DFT results

Formula; Functional; Remark; Result
cyclo[C(C(CH)(CH2))CCHC(CH3)CHCH]* + O* → cyclo[C(C(CH)(CH2))CCHC(CH2)CHCH]* + OH* on Ru(10-15); harmonic transition-state theory on r2SCAN+rVV10//rev-vdW-DF2; the same calculation in rev-vdW-DF2 missed its lab check on barriers; "log10 of the forward rate coefficient in s⁻¹ per surface site at 200 °C, for unit coverages of the reactants -4.0; log10 of the forward rate coefficient in s⁻¹ per surface site at 300 °C, for unit coverages of the reactants -1.0; log10 of the forward rate coefficient in s⁻¹ per surface site at 400 °C, for unit coverages of the reactants 1.1; common logarithm of the rate constant of the back reaction in s⁻¹ per site, at 300 °C and unit coverages -2.0"
AlHBr(ads) → AlH(ads) + Br(ads) on the Mo(110) surface; harmonic transition-state theory on optB88-vdW//rev-vdW-DF2; "the same calculation in rev-vdW-DF2 missed its lab check on barriers; a bond is so stretched that an adsorbate may be little more than its pieces; no saddle, as the path falls straight to the products"; "log10 of the forward rate constant in s⁻¹ at 200 °C 12.7; log10 of the forward rate constant in s⁻¹ at 300 °C 12.7; log10 of the forward rate constant in s⁻¹ at 400 °C 12.7"
RhCl(CO)2(ads) → Rh(CO)2(ads) + Cl(ads) on the Rh(111) surface; harmonic transition-state theory on rev-vdW-DF2; this method missed its lab check on barriers; "log10 of the forward rate constant in s⁻¹ at 200 °C 10.1; log10 of the forward rate constant in s⁻¹ at 300 °C 10.5; log10 of the forward rate constant in s⁻¹ at 400 °C 10.8; common logarithm of the rate constant of the back reaction in s⁻¹ per site, at 300 °C and unit coverages 8.9; log10 of the probability of reaction per surface impingement from the gas at 300 °C 0.0"